First-principles data

| formula | space group | system | functional | remark | result |
|---|---|---|---|---|---|
| Mo₃Ti₂ | C2/m | (100) facet, slab thickness = 19.0 Å | RPBE | - | near-Fermi-level density of states (DOS, window half-width ≈ 0.2 eV) 1.055 states/eV per atom |
| LiZr | P4/nmm | - | LDA | - | near-Fermi-level density of states (DOS, window half-width ≈ 0.2 eV) 0.889 states/eV per atom; ⟨v_F⟩ 2.550 10⁵ m/s |
| NbTa₂C₃ | P3̄m1 | - | revPBE | - | near-Fermi-level density of states (DOS, window half-width ≈ 0.2 eV) 0.299 states/eV per atom |
| TiNbO4 | P-421m | (100) surface, 7.2 Å film | r2SCAN | doubtful | near-Fermi-level density of states (DOS, window half-width ≈ 0.2 eV) 0.237 states/eV per atom |
| Al₃Ag₂ | - | thin (001)-oriented layer, ca. 10 Å thick, in the ordered crystal's own setting, outermost Al sites occupied by In | PBE | doubtful | near-Fermi-level density of states (DOS, window half-width ≈ 0.2 eV) 0.372 states/eV per atom |
| WGeSi | - | thin (110)-oriented layer, roughly 9 Å in thickness, outermost Ge sites occupied by V | PBEsol | - | near-Fermi-level density of states (DOS, window half-width ≈ 0.2 eV) 0.816 states/eV per atom |
| rock-salt ZrC | Fm-3m | (001) surface, 9.4 Å film | PBE | - | near-Fermi-level density of states (DOS, window half-width ≈ 0.2 eV) 0.178 states/eV per atom |
| AuCu3-type YIn3 | Pm-3m | (111) surface, 7.9 Å film | PBEsol | doubtful | near-Fermi-level density of states (DOS, window half-width ≈ 0.2 eV) 0.612 states/eV per atom |
| SnMn₃ | P6₃/mmc | - | LDA | doubtful | near-Fermi-level density of states (DOS, window half-width ≈ 0.2 eV) 0.989 states/eV per atom; spin polarisation of the electronic states near the Fermi level 2.08 % |
| InYCl₂ | R3m | isolated sheet, 2 monolayers | PBE+D3(BJ) | - | near-Fermi-level density of states (DOS, window half-width ≈ 0.2 eV) 0.996 states/eV per atom |
| Ag2CuAl2 | C2/m | (001) surface, 13.9 Å film | PBE+D3(BJ) | doubtful | near-Fermi-level density of states (DOS, window half-width ≈ 0.2 eV) 0.302 states/eV per atom |
| MoHfN₂ | P6̄m2 | (112̄0) facet, slab thickness = 5.4 Å | r2SCAN | - | near-Fermi-level density of states (DOS, window half-width ≈ 0.2 eV) 0.234 states/eV per atom |
| B11 AgZr | P4/nmm | (100) facet, slab thickness = 8.6 Å | PBEsol | - | near-Fermi-level density of states (DOS, window half-width ≈ 0.2 eV) 0.918 states/eV per atom |
| face-centered cubic gold | - | (111) facet, slab thickness = 4.7 Å | PBEsol | doubtful | near-Fermi-level density of states (DOS, window half-width ≈ 0.2 eV) 0.307 states/eV per atom |
| RbMnTe2 | I-4m2 | (100) surface, 4.3 Å film | AM05 | - | near-Fermi-level density of states (DOS, window half-width ≈ 0.2 eV) 0.301 states/eV per atom; spin polarisation of the electronic states near the Fermi level 95.23 %; max. atomic spin moment m_s 4.109 Bohr magnetons |
| bcc indium metal | - | (110) facet, slab thickness = 10.8 Å | PBE | doubtful | near-Fermi-level density of states (DOS, window half-width ≈ 0.2 eV) 0.488 states/eV per atom |
| gamma titanium monoaluminide | - | (110) facet, slab thickness = 9.9 Å | PBEsol | - | near-Fermi-level density of states (DOS, window half-width ≈ 0.2 eV) 0.886 states/eV per atom |
| NbMo2 | Fmmm | (100) surface, 6.3 Å film | PBEsol | - | near-Fermi-level density of states (DOS, window half-width ≈ 0.2 eV) 1.355 states/eV per atom |
| tungsten monophosphide | I4₁md | (110) facet, slab thickness = 4.5 Å | PBE | - | near-Fermi-level density of states (DOS, window half-width ≈ 0.2 eV) 0.633 states/eV per atom |
| orthorhombic nickel monogermanide | - | (001) facet, slab thickness = 8.6 Å | LDA | doubtful | near-Fermi-level density of states (DOS, window half-width ≈ 0.2 eV) 0.493 states/eV per atom |
| titanium monoboride | Pnma | (010) facet, slab thickness = 7.6 Å | PBE | - | near-Fermi-level density of states (DOS, window half-width ≈ 0.2 eV) 0.627 states/eV per atom |
| hcp Mg | P63/mmc | (10-10) surface, 22.0 Å film | PBE+D3(BJ) | - | near-Fermi-level density of states (DOS, window half-width ≈ 0.2 eV) 0.463 states/eV per atom |
| Ru2PtNi | P3m1 | (11-20) surface, 5.4 Å film | PBEsol | - | near-Fermi-level density of states (DOS, window half-width ≈ 0.2 eV) 1.581 states/eV per atom |
| TaW2 | - | (10-10) film, about 8 Å thick ({211} on the underlying cubic axes), with Re for the outermost W | LDA (VWN) | - | near-Fermi-level density of states (DOS, window half-width ≈ 0.2 eV) 0.880 states/eV per atom |